{"formula": "MoSi", "sg": "P4/nmm", "xc": "DFT (r2SCAN)", "cell volume per atom [Å³/atom]": 14.0}
{"formula": "MgMn4Ni5", "sg": "Cmmm", "xc": "r2SCAN+rVV10", "density [g/cm3]": 7.36, "ΔE vs. competing phases [meV per atom]": 147, "cohesive energy (E_coh) [eV atom⁻¹]": 4.13, "electronic density of states at the Fermi level N(E_F) [per eV per atom]": 0.61}